When FeNi7 (P-6m2) is calculated with HSE06, the theoretical band-gap energy is 0.00 eV. We ran vdW-DF-cx on MgLaNi2Ga2 (P-3m1) and found that its theoretical band-gap energy is 0.00 eV. When Pb4Sn3S7 (R3m) is calculated with vdW-DF-C09, the theoretical band-gap energy is 0.00 eV. We ran r2SCAN+rVV10 on In2SnF4 (I4/mmm) (on the lattice of In2PbF4) and found that its theoretical band-gap energy is 0.84 eV. We ran DD-RSH-CAM on ZnO (P3m1) and found that its theoretical band-gap energy is 3.25 eV. When ZnO (P63mc) is measured, the band gap is 3.4 eV (0 K). We ran PBEsol+D3(BJ) on C16H22Se8 (P-1) and found that its theoretical band-gap energy is 0.27 eV. When TaNbSi2P2 (Pm) is calculated with HISS, the theoretical band-gap energy is 0.00 eV. When Zr3VMoC5 (Cm) is calculated with r²SCAN, the theoretical band-gap energy is 0.00 eV.